{"compound": "rearranged form of bare monoclinic HfO2(001), after replacing 2.8 O per nm² by S", "system": "surface unit cell of 1.05 nm²", "method": "r²SCAN+rVV10", "remark": "from a provisional projection", "mean S-Hf ICOHP (added S bonded to 2 Hf) [eV]": -4.83, "mean S-Hf bond order ICOBI (added S bonded to 2 Hf)": 0.88}